DFT results

rev-vdW-DF2 predicts that a 4-atom Sb cluster on the bare, p(2×2)-reconstructed Si(100) surface with buckled dimers (no reaction with the surface) (remark: the same calculation in r2SCAN+rVV10 missed its lab check) has an energy of the heaped or upright form relative to the flat-lying form of 0.55 eV.
r²SCAN+rVV10 predicts that a 3-atom antimony cluster supported on β-Si3N4(10-10) bearing 4.5 NH2 and 4.5 NH per square nanometre (no reaction with the surface) (remark: this method missed its lab check) has an energy of the heaped or upright form relative to the flat-lying form of -0.08 eV.
DFT-PBEsol gives 3-atom Zn nucleus on a Rh(111) substrate (no reaction with the surface) (remark: the same calculation in r2SCAN+rVV10 missed its lab check) an energy of the heaped or upright form relative to the flat-lying form of 1.41 eV.
r²SCAN+rVV10 gives Sb_2 on clean rutile TiO2(110) (no reaction with the surface) (remark: this method missed its lab check; depends on the slab's thickness) an energy of the heaped or upright form relative to the flat-lying form of 0.64 eV.
r²SCAN+rVV10 gives Au_3/ML-MoTe2 (ML = monolayer) (no reaction with the surface) (remark: this method missed its lab check; the flat form may be barely stable, or a saddle) an energy of the heaped or upright form relative to the flat-lying form of -0.64 eV.
r²SCAN+rVV10 gives Re_6 cluster on the clean NiAl(110) surface (no reaction with the surface) (remark: this method missed its lab check; the program warned about an electronic state) an energy of the heaped or upright form relative to the flat-lying form of 0.35 eV.
r²SCAN+rVV10 predicts that the Re_3 cluster on α-cristobalite SiO2(101) (2.4 OSiMe3/nm², 2.4 OH/nm²) (no reaction with the surface) (remark: this method missed its lab check; may include a change of the surface itself; an atom lies within the surface; rests on an intact structure that is metastable against reacting with the surface) has an energy of the heaped or upright form relative to the flat-lying form of 0.04 eV.
r²SCAN+rVV10 predicts that zinc cluster (n = 4) on a bare TaN(100) substrate in the distorted cubic phase (no reaction with the surface) (remark: this method missed its lab check; the slab's magnetism may be an artefact; a soft, vacancy-free slab, unlike the real crystal) has an energy of the heaped or upright form relative to the flat-lying form of 0.38 eV.
r²SCAN+rVV10 predicts that Fe_6 cluster on the clean MgO(100) surface (no reaction with the surface) (remark: this method missed its lab check; the flat form isn't level) has an energy of the heaped or upright form relative to the flat-lying form of -1.49 eV.